Calculated properties

Task: estimate the harmonic transition-state theory on optB88-vdW//rev-vdW-DF2 result for dissociation of adsorbed Mo(CO)4 into adsorbed Mo(CO)3 and CO on the (110) surface of tetragonal MoSi2, Mo/Si-terminated (remark: the same calculation in rev-vdW-DF2 missed its lab check on barriers; a ligand is bound by another atom than usual).
Answer: log10 k_fwd (s⁻¹) at 200 °C 11.5, log10 k_fwd (s⁻¹) at 300 °C 11.9 and log10 k_fwd (s⁻¹) at 400 °C 12.2

Task: estimate the ωB97M-V//ωB97X-D3(BJ) result for gaseous Cr(CO)4(NCMe) (name: (acetonitrile)tetracarbonylchromium).
Answer: contribution of chromium 3d atomic orbitals to the molecular orbital holding the excess electron in the rearranged anion 58 %, contribution of carbon 2p atomic orbitals to the molecular orbital holding the excess electron in the rearranged anion 18 %, contribution of oxygen 2p atomic orbitals to the molecular orbital holding the excess electron in the rearranged anion 9 %, contribution of carbon 2s atomic orbitals to the molecular orbital holding the excess electron in the rearranged anion 5 %, contribution of nitrogen 2p atomic orbitals to the molecular orbital holding the excess electron in the rearranged anion 4 % and root-mean-square radius of the orbital occupied by the excess electron in the rearranged anion 1.6 Å